{"formula": "(110)-oriented Mn2ZnAl surface", "sg": "P4/mmm, #123", "case": "d_slab = 5.8 Å", "xc": "DFT-PBEsol", "remark": "doubtful: it includes the strain energy of another functional's geometry", "surface energy γ [J/m2]": 2.24}
{"formula": "BaSi", "sg": "Cmcm", "case": "(100) surface, 4.9 Å film", "xc": "r2SCAN+SOC", "remark": "doubtful: it includes the strain energy of another functional's geometry", "surface energy γ [J/m2]": 0.73}
{"formula": "(100)-oriented BaAg2As2 surface", "sg": "I4/mmm, #139", "case": "d_slab = 9.0 Å", "xc": "DFT-PBE", "remark": "doubtful: it includes the strain energy of another functional's geometry", "surface energy γ [J/m2]": 0.77}
{"formula": "(010)-oriented Cd2ZnSTe2 surface", "sg": "Cm, #8", "case": "d_slab = 6.6 Å", "xc": "PET-OMAD-S (machine-learned potential)", "surface energy γ [J/m2]": 0.32}
{"formula": "(111)-oriented AuCu3-type LuGa3 surface", "case": "d_slab = 7.2 Å", "xc": "PET-MAD-S 1.6 (machine-learned potential)", "surface energy γ [J/m2]": 1.13}
{"formula": "calcium nitride bromide (Ca2NBr)", "sg": "R-3m, #166", "case": "(11-20) face, d_slab = 3.7 Å", "xc": "DFT-PBEsol", "surface energy γ [J/m2]": 0.63}
{"formula": "(110)-oriented B1 lead monoselenide surface", "case": "d_slab = 17.5 Å", "xc": "DFT (r2SCAN)", "remark": "doubtful: it includes the strain energy of another functional's geometry", "surface energy γ [J/m2]": 0.36}
{"formula": "(100)-oriented Zr2SiGe surface", "sg": "Pmn21, #31", "case": "d_slab = 7.6 Å", "xc": "PET-MAD-S 1.6 (machine-learned potential)", "surface energy γ [J/m2]": 1.78}
{"formula": "(110)-oriented TiCoBi surface", "sg": "F-43m, #216", "case": "d_slab = 6.3 Å", "xc": "DFT (LDA)", "remark": "doubtful: it includes the strain energy of another functional's geometry", "surface energy γ [J/m2]": 1.82}
{"formula": "(11-20)-oriented TaSiC2 surface", "sg": "R3m, #160", "case": "d_slab = 8.0 Å", "xc": "DFT-PBE", "remark": "doubtful: it includes the strain energy of another functional's geometry", "surface energy γ [J/m2]": 1.98}
{"formula": "(010)-oriented NaSc2AgO4 surface", "sg": "C2/m, #12", "case": "d_slab = 4.8 Å", "xc": "MACE-MPA-0+D3(BJ) (machine-learned potential)", "surface energy γ [J/m2]": 1.72}
{"formula": "GaAlP2", "sg": "P3m1", "case": "(11-20) surface, 9.6 Å film", "xc": "SevenNet-0+D3(BJ) (machine-learned potential)", "surface energy γ [J/m2]": 1.00}